Task: estimate the r2SCAN result for AgAuSb in F-43m, #216.
Answer: nearest-neighbour Ag–Au distance 2.81 angstrom and nearest-neighbour Au–Sb distance 2.81 angstrom

Task: estimate the r2SCAN result for Ba₃Rh₇In₂ in R-3m, #166.
Answer: V_zz(In) -19.7 ×10²¹ V/m², asymmetry parameter η of the In EFG tensor 0.00, In quadrupolar coupling constant C_Q (absolute value) 368 MHz and highest nuclear quadrupole resonance frequency of indium 61.3 MHz

Q: What does r2SCAN give for Y2Rh2Sn3 in C2/m?
A: The unscreened Drude plasma energy is 3.72 eV, the smallest eigenvalue of the unscreened plasma frequency tensor is 3.12 eV, the position of the lowest plasmon resonance is 14.52 eV, the solar absorptance of an opaque sample is 46 %, the visible light transmittance of a 10 nm film is 27 % and the width of the photon-energy range with hyperbolic dispersion is 0.00 eV.

Task: estimate the r2SCAN result for Sr₂PbV₂O₈ in R3m, #160.
Answer: lead 6s occupation number per atom 1.9, VBM-referenced center of mass of the occupied Pb 6s partial DOS -5.09 eV, lead 6p occupation number per atom 0.8, VBM-referenced center of mass of the occupied Pb 6p partial DOS -3.00 eV, vanadium 3d occupation number per atom 3.0 and VBM-referenced center of mass of the occupied V 3d partial DOS -2.82 eV